Computed values

formula, space group, theory, remark, bulk modulus B0 [GPa]
In₃Bi₃Te₂Se₄, #1, MACE-MPA-0 (machine-learned potential), -, 27
MnFe₃Co, #44, GGA-PBEsol, doubtful, 234